Simulation summary

cubic Cd4Mo in Im-3m / HISS / lowest zone-center optical phonon frequency (negative if imaginary) 26.86 cm⁻¹
Sc2HfRu3Si3 in Amm2 / PBEsol / lowest zone-center optical phonon frequency (negative if imaginary) 118.3 cm⁻¹ / λep 0.377 / electronic mean free path ℓ at 300 K 4.459 nm
rhombohedral Mo6Ta in R-3m, -1% biaxial strain parallel to (0001) / MACE-MPA-0 (machine-learned potential) / lowest zone-center optical phonon frequency (negative if imaginary) 148.3 cm⁻¹
tetradymite-type Bi2Te2Se in R-3m, +3% uniaxial strain parallel to [1-100] / rVV10 / lowest zone-center optical phonon frequency (negative if imaginary) 35.84 cm⁻¹
SnSi3Ge4 in Pm / r2SCAN / lowest zone-center optical phonon frequency (negative if imaginary) 73.92 cm⁻¹
MgZn3Te4 in P3m1 / r2SCAN / lowest zone-center optical phonon frequency (negative if imaginary) 31.79 cm⁻¹ / κl,avg (300 K) 11.01 W m⁻¹ K⁻¹ / lattice contribution to the thermal conductivity normal to the c axis at 300 K 11.83 W m⁻¹ K⁻¹ / average lattice thermal conductivity of the isotopically pure crystal at 300 K 11.40 W m⁻¹ K⁻¹
tetragonal CrV7 in I4/mmm, -1.5% biaxial strain parallel to (001) / PBEsol / lowest zone-center optical phonon frequency (negative if imaginary) 156.4 cm⁻¹
tetragonal B2NP in P-4m2, pressure: 2 GPa / GFN1-xTB (tight binding) / lowest zone-center optical phonon frequency (negative if imaginary) 387.6 cm⁻¹